PBEsol predicts that Y3Bi5O4 (C2) has a DOS near EF (about ±0.4 eV) of 0.391 states/eV per atom.

HISS predicts that MnGa intermetallic (Cmcm) has a lowest ω_opt(Γ) (< 0 if imaginary) of 80.45 cm^-1.

LDA gives rock-salt lead monoselenide (Fm-3m) (uniaxial [111] strain of -3.6%) an elastic strain energy of 5.499 meV/atom and a uniaxial tensile stress (negative in compression) of -1.674 GPa.

mBEEF gives Cu2CdSiS2Se2 (Fmm2) a heat of formation of -0.49 eV per atom.

PBEsol predicts that silver antimony diselenide (Pnma) has a ρ of 6.226 g/cm³, a ⟨dNN⟩ of 2.600 Å, a unit cell dimension a of 6.433 Å, a unit-cell edge length b of 4.055 Å, a lattice constant c of 15.85 Å and a d_avg (Se site to first-shell neighbours) of 2.648 Å. As measured, AgSbSe2 (halite, Fm-3m) has a density of 6.6 g/cm³.

r2SCAN predicts that LaSi₂TaO₈ (I-4) has an atomic volume of 10.6 Å3/atom.

PBEsol+D3 predicts that PSeCl (P3m1) (at the lattice parameters of AsSeCl) (remark: without LO-TO splitting) has a top zone-centre optical mode of 362 cm^-1.

rVV10 predicts that Ge₂As₂Te₅ (P-3m1) (-1.6% (10-10) biaxial strain) (remark: doubtful: the gap is so narrow that the bands may be crossed or inverted) has a computed lowest direct bandgap of 0.297 eV.